Computed values

Cu11Y6O24 (P-1) was studied in r2SCAN, where its E_f equals -1.89 eV atom⁻¹. SnTlIF2 (P21/m) was studied in r2SCAN+rVV10 shifted to the HSE06 gap, where its n(0) equals 2.20, its high-frequency relative permittivity equals 4.84, its refractive index n (λ = 589 nm) equals 2.33, its long-wavelength refractive-index anisotropy equals 0.195, its birefringence at 589 nm equals 0.253 and its Abbe's number equals 12.